A Ga atom (neighbours O at 1.83, 1.84, 1.88 and 1.95 Å; nearest metal Zn at 3.08 Å; 2.71 Å from the defect) at an O vacancy (charge +2; the missing O was bonded to 2 Ga and 1 Zn; nearest metals Ga at 1.9 Å, Zn at 2.0 Å, Ga at 2.7 Å, Ga at 3.3 Å and Zn at 3.4 Å) in amorphous Ga-Zn-O with Ga:Zn = 1:1 was studied in DFT (r2SCAN) (remark: not checked against measurements; a learned potential made the glass; without the cell's charged background, about 0.2 eV higher per unit of positive charge; with the core hole its sign may differ), where its ΔEB(Ga 1s, initial state) with respect to the pristine-film Ga average equals 0.70 eV and its initial-state ΔBE(Ga 1s) vs. the same atom without the defect equals 0.99 eV.
A Ga atom (bonded to 5 O; 3.53 Å from the defect) at an O vacancy holding two H (charge +2; as one H on metal and a hydroxyl; the missing O was bonded to 3 Ga; nearest metals Ga at 1.8 Å, Ga at 2.0 Å, Ga at 2.2 Å, Ga at 3.1 Å and Zn at 3.6 Å) in amorphous Ga-Zn oxide (Ga:Zn = 5:1) was studied in DFT (r2SCAN) (remark: not checked against measurements; a learned potential made the glass; without the cell's charged background, about 0.2 eV higher per unit of positive charge; with the core hole its sign may differ), where its ΔEB(Ga 1s, initial state) with respect to the pristine-film Ga average equals -0.11 eV and its initial-state ΔBE(Ga 1s) vs. the same atom without the defect equals 0.12 eV.
Within DFT (r2SCAN), a Ga atom (bonded to 4 O; 3.96 Å from the defect) at an O vacancy holding one H (charge -1; as H on metal; the missing O was bonded to 3 In and 1 Ga; nearest metals Ga at 2.0 Å, In at 2.3 Å, In at 2.3 Å, In at 2.4 Å and Ga at 2.8 Å) in a-In–Ga–Zn–O with cation ratio In:Ga:Zn = 2:3:1 (remark: not checked against measurements; a learned potential made the glass; it may ionize in a larger cell; metals trap two of the electrons, and in HSE06 such forms are almost never as stable as charge +1; includes a lasting rearrangement of the glass; without the cell's charged background, about 0.2 eV higher per unit of positive charge; with the core hole its sign may differ) is found to have a ΔEB(Ga 1s, initial state) with respect to the pristine-film Ga average of -0.05 eV and an initial-state ΔBE(Ga 1s) vs. the same atom without the defect of -0.13 eV.
Within DFT (r2SCAN), a Ga atom (bonded to 4 O; 2.80 Å from the defect) at interstitial H (charge -1; as a hydroxyl; nearest metals Zn at 2.4 Å, Ga at 2.4 Å, Ga at 2.6 Å, Ga at 2.8 Å and Zn at 3.1 Å) in a-In–Ga–Zn–O with cation ratio In:Ga:Zn = 1:3:6 (remark: not checked against measurements; a learned potential made the glass; metals trap two of the electrons, and in HSE06 such forms are almost never as stable as charge +1; without the cell's charged background, about 0.2 eV higher per unit of positive charge; with the core hole its sign may differ) is found to have a ΔEB(Ga 1s, initial state) with respect to the pristine-film Ga average of 0.14 eV and an initial-state ΔBE(Ga 1s) vs. the same atom without the defect of -0.02 eV.
Within DFT (r2SCAN), a Ga atom (bonded to 4 O; to 5 O without the defect; 2.13 Å from the defect) at an O vacancy (charge +2; the missing O was bonded to 3 Ga; nearest metals Ga at 2.1 Å, Ga at 2.3 Å, Ga at 2.7 Å, Ga at 2.7 Å and Ga at 3.8 Å) in amorphous In-Ga-O with In:Ga = 1:5 (remark: not checked against measurements; a learned potential made the glass; without the cell's charged background, about 0.2 eV higher per unit of positive charge; with the core hole its sign may differ) is found to have a ΔEB(Ga 1s, initial state) with respect to the pristine-film Ga average of 0.04 eV and an initial-state ΔBE(Ga 1s) vs. the same atom without the defect of 0.55 eV.
Within DFT (r2SCAN), a Ga atom (bonded to 4 O; to 5 O without the defect; 2.33 Å from the defect) at interstitial H (charge -1; as a hydroxyl; nearest metals Ga at 2.3 Å, Ga at 2.5 Å, Ga at 2.5 Å, Ga at 2.9 Å and In at 3.3 Å) in a-In–Ga–Zn–O with cation ratio In:Ga:Zn = 1:4:1 (remark: not checked against measurements; a learned potential made the glass; metals trap two of the electrons, and in HSE06 such forms are almost never as stable as charge +1; includes a lasting rearrangement of the glass; without the cell's charged background, about 0.2 eV higher per unit of positive charge; with the core hole its sign may differ) is found to have a ΔEB(Ga 1s, initial state) with respect to the pristine-film Ga average of -0.15 eV and an initial-state ΔBE(Ga 1s) vs. the same atom without the defect of -0.19 eV.
A Ga atom (bonded to 4 O; to 5 O without the defect; 2.20 Å from the defect) at an O vacancy holding one H (charge +1; as H on metal; the missing O was bonded to 1 In and 2 Ga; nearest metals Ga at 1.8 Å, Ga at 2.2 Å, In at 3.3 Å, In at 3.4 Å and Ga at 3.5 Å) in a-In–Ga–Zn–O with cation ratio In:Ga:Zn = 1:2:1 was studied in DFT (r2SCAN) (remark: not checked against measurements; a learned potential made the glass; without the cell's charged background, about 0.2 eV higher per unit of positive charge; with the core hole its sign may differ), where its ΔEB(Ga 1s, initial state) with respect to the pristine-film Ga average equals 0.41 eV and its initial-state ΔBE(Ga 1s) vs. the same atom without the defect equals 0.48 eV.
Within DFT (r2SCAN), a Ga atom (neighbours O at 1.86, 1.89, 1.89 and 1.93 Å; H at 1.82 Å; nearest metal Zn at 2.87 Å; 1.82 Å from the defect) at an O vacancy with two H 3.6 and 3.9 Å away (charge +2; as one H on metal and a hydroxyl; the missing O was bonded to 1 In and 3 Zn; the metals nearest to the vacant site are Zn at 1.7 Å, Zn at 2.2 Å, Zn at 2.2 Å, In at 2.5 Å and Zn at 3.0 Å) in a-In–Ga–Zn–O with cation ratio In:Ga:Zn = 2:1:3 (remark: not checked against measurements; a learned potential made the glass; without the cell's charged background, about 0.2 eV higher per unit of positive charge; with the core hole its sign may differ) is found to have a ΔEB(Ga 1s, initial state) with respect to the pristine-film Ga average of 0.12 eV and an initial-state ΔBE(Ga 1s) vs. the same atom without the defect of 0.04 eV.
A Ga atom (with a share of the trapped electrons; neighbours O at 1.85, 1.90 and 1.91 Å; nearest metal Ga at 2.38 Å; 1.56 Å from the defect) at an O vacancy holding one H (charge -1; as H on metal; the missing O was bonded to 2 In and 2 Ga; nearest metals Ga at 1.6 Å, Ga at 1.7 Å, In at 2.5 Å, In at 2.9 Å and In at 3.5 Å) in amorphous In-Ga-Zn oxide (In:Ga:Zn = 3:2:1) was studied in DFT (r2SCAN) (remark: not checked against measurements; a learned potential made the glass; metals trap two of the electrons, and in HSE06 such forms are almost never as stable as charge +1; includes a lasting rearrangement of the glass; without the cell's charged background, about 0.2 eV higher per unit of positive charge; with the core hole its sign may differ), where its ΔEB(Ga 1s, initial state) with respect to the pristine-film Ga average equals -0.10 eV and its initial-state ΔBE(Ga 1s) vs. the same atom without the defect equals -0.21 eV.